DFT results

formula & space group & system & functional & remark & isotropic ¹⁷⁷Hf hyperfine coupling a [MHz] & axial ¹⁷⁷Hf hyperfine coupling b (A∥ = a + 2b) [MHz] \\
\hline
monoclinic hafnia & - & S$_{O}$–Zr$_{Hf}$ center, charge -1, spin 1/2, on the O site with 3 Hf at a mean 2.08 Å, about C1 symmetry, nucleus: Hf with 7 O at 2.05 to 2.26 Å, 5.6 Å from the atom with the most spin & HSE06 hybrid DFT & hardly checked against measurements for such a metal; the isotropic part lacks core polarization & 6.50 & -0.16 \\
HZO (HfZrO$_{4}$) & Pc & Ti$_{Hf}$–H$_{i}$ center, polar orthorhombic phase, Hf and Zr in alternate (001) planes, charge -3, spin 1, about C1 symmetry, nucleus: Hf with 7 O at 2.04 to 2.28 Å, 3.53 Å from the atom with the most spin & HSE06 hybrid DFT & hardly checked against measurements for such a metal; the isotropic part lacks core polarization & 2.37 & 0.13 \\
zircon-type hafnium orthosilicate & - & B$_{Si}$–N$_{O}$ center, charge -1, spin 1/2, about Cs symmetry, nucleus: Hf with 7 O at 2.12 to 2.30 Å and 1 N at 2.18 Å, 2.18 Å from the atom with the most spin & PBEsol on HSE06 geometries & the isotropic part lacks core polarization & -22.7 & 1.25 \\